- tetragonal CaAl2S4 (P-42m): PBEsol+D3(BJ) elastic stiffness c11 57.66 GPa, elastic stiffness c12 59.05 GPa, elastic stiffness c13 30.66 GPa, elastic stiffness c33 69.24 GPa, elastic stiffness c44 -14.13 GPa
- tetragonal Nb2As (I4/mmm): DFT-HSE06 (remark: doubtful: the cell is unstable against strain in DFT) elastic stiffness c11 171.3 GPa, elastic stiffness c12 223.7 GPa, elastic stiffness c13 142.7 GPa, elastic stiffness c33 371.7 GPa, elastic stiffness c44 70.25 GPa
- LaIrZn (P-6m2): PET-MAD-S 1.6 (machine-learned potential) elastic stiffness c11 112.9 GPa, elastic stiffness c12 129.1 GPa, elastic stiffness c13 51.85 GPa, elastic stiffness c33 96.71 GPa, elastic stiffness c44 18.77 GPa
- tetragonal BaGeN2 (P4/nmm): SevenNet-0 (machine-learned potential) elastic stiffness c11 118.7 GPa, elastic stiffness c12 126.2 GPa, elastic stiffness c13 55.35 GPa, elastic stiffness c33 118.6 GPa, elastic stiffness c44 34.48 GPa
- CsNO3 (R32): DFT-r2SCAN elastic stiffness c11 22.54 GPa, elastic stiffness c12 12.46 GPa, elastic stiffness c13 13.17 GPa, elastic stiffness c33 14.74 GPa, elastic stiffness c44 2.19 GPa
- tetragonal MgZnGa (I4mm): MACE-MPA-0 (machine-learned potential) elastic stiffness c11 42.81 GPa, elastic stiffness c12 53.14 GPa, elastic stiffness c13 44.17 GPa, elastic stiffness c33 48.20 GPa, elastic stiffness c44 15.44 GPa
- In5BAs2Sb4 (P3m1): PET-OMat-S (machine-learned potential) (remark: doubtful: the cell is unstable against strain in DFT) elastic stiffness c11 -457.2 GPa, elastic stiffness c12 545.1 GPa, elastic stiffness c13 27.75 GPa, elastic stiffness c33 83.59 GPa, elastic stiffness c44 -13.12 GPa
- CrCu3 (Fm-3m): MACE-MPA-0 (machine-learned potential) (remark: not the ground state) elastic stiffness c11 130.5 GPa, elastic stiffness c12 130.6 GPa, elastic stiffness c44 96.76 GPa